{"compound": "α-cristobalite SiO2(101) with 4.9 single silanols per nm²", "system": "reaction O-WCl4* + H2S → O-WCl3(SH)* + HCl (co-reactant's ligand exchange; following O-H* + WCl5 → O-WCl4* + HCl; the grafted W is bonded to one O and one OH of the surface), 1.63 nm² cell", "method": "HSE06-D3(BJ)//r²SCAN+rVV10", "remark": "not checked against measurements", "precursor-state adsorption energy before reaction (negative = bound) [eV]": -0.97, "reaction energy ΔE, separated reactants → separated products [eV]": -0.11, "energy change from the separated reactants to the separated products, at the energetically preferred site found [eV]": -0.24, "reaction energy to the adsorbed product state, referenced to the separated reactants, before desorption [eV]": -0.22, "energy needed to release the adsorbed product into the gas phase [eV]": 0.11}